[DFT (r2SCAN)] CaMnF6 in Fm-3m, no. 225, point defect Sb_Ca, 1 in 4 (remark: doubtful: the cell's symmetry or starting geometry may have kept it from a lower structure): lattice parameter along the a axis = 8.123 Å, relative change in mean atomic volume = 0.598 %
[MS-PBEl] Pd4Cd2Ag3 in Immm: electronic DOS in a window of about ±0.4 eV centered on the Fermi energy = 0.412 states/eV per atom
[hybrid DFT (HSE06)] RaAg2SnS4 in I222, no. 23, point defect Vac_S^×, 32-atom cell: calculated largest gap near EF = 1.874 eV, calculated occupied-unoccupied gap = 1.874 eV
[PET-OMat-S (machine-learned potential)] Mn2PdPtTe8 in C2/m, no. 12: ΔEf = -0.3 eV atom⁻¹
[BEEF-vdW] Fe2Co5RuGa8 in I4/mmm, no. 139 (remark: doubtful: it includes the strain energy of another functional's geometry): ΔEf = -0.2 eV atom⁻¹
[hybrid DFT (HSE06)] FeRh2Al3 in P4/mmm, no. 123, (110) facet, 8.3 Å film: calculated band-gap energy = 0.0 eV
[r2SCAN+rVV10] AgCuAl2S4 in I-42m, Co substituting for Al, 1 in 8 (remark: doubtful: the moment doesn't fit the electron count, so bands are partly filled on this k-mesh): total spin moment ms of the cell = 3.111 Bohr magnetons, maximum local spin moment = 2.365 Bohr magnetons
[DFT-PBEsol] W2Co3Pt4 in C2/m, no. 12: longitudinal wave speed cL in a polycrystal = 5.104 km/s, aggregate shear-wave velocity VS = 2.746 km/s, Debye characteristic temperature from elastic data = 383.2 K
[SevenNet-0 (machine-learned potential)] Ba3CaMg in Cmcm, no. 63, point defect Ba_Ca^×, 30-atom cell, from the pure elements: defect formation enthalpy ΔHf = 0.0 eV
[MACE-MPA-0 (machine-learned potential)] ZrTiTa3Si4 in P21, no. 4: cell volume per atom = 16 Å³ per atom
[PET-OMat-S (machine-learned potential)] FeIr3Zn2 in Cmmm, no. 65: lowest zone-centre optic mode frequency (negative when imaginary) = 39.55 cm-1
[DFT (r2SCAN)] CdHg2ZnS4 in P3m1, no. 156, (11-20) facet, 8.1 Å film: calculated band-gap energy = 1.7 eV
[rev-vdW-DF2] Hf2ZrIrAu2Al3 in Amm2, neutral Hf-on-Al antisite (site 2 of 2), 36-atom cell, from the pure elements (remark: doubtful: it includes the strain energy of another functional's geometry): defect formation enthalpy ΔHf = 1.1 eV
[r2SCAN+SOC] Sc3GaO in P63/mmc, no. 194: electronic DOS in a window of about ±0.4 eV centered on the Fermi energy = 0.772 states/eV per atom
[optB88-vdW] Ni3Cu2Al in P-3, no. 147, point defect H_i^×, 36-atom cell: electronic DOS in a window of about ±0.4 eV centered on the Fermi energy = 0.776 states/eV per atom
[AM05] Sr2PbSnO6 in P21/c, neutral Pb-on-Sn antisite, 40-atom cell: calculated largest gap near EF = 1.150 eV, calculated occupied-unoccupied gap = 1.150 eV